First-principles data

compound, symmetry, theory, density of states N(E) averaged over approximately E_F ± 0.2 eV [states/eV per atom]
iridium cobalt nickel silicide (IrCoNiSi6), Imm2, r2SCAN meta-GGA, 0.226
Au2Sr2SiGe, Pmm2, DFT (PBE), 0.525